Calculated properties

[N12] rhombohedral intermetallic Ta₃V₃Rh₂ in R32, no. 155, neutral antisite Ta on the Rh sublattice (Ta_{Rh}), supercell of 32 atoms: near-Fermi-level density of states (DOS, window half-width ≈ 0.4 eV) = 0.946 states/eV per atom
[N12] monoclinic niobium vanadium oxide (NbVO₅) in P2₁/m, no. 11, (010) slab, 9.2 Å slab: E_vac − E_CBM = 5.1 eV